First-principles data

tetragonal GaAlN2 (space group P4/mmm, tetragonal) (at 20 GPa) was studied in HSE06@PBE, where its calculated smallest direct gap equals 4.180 eV.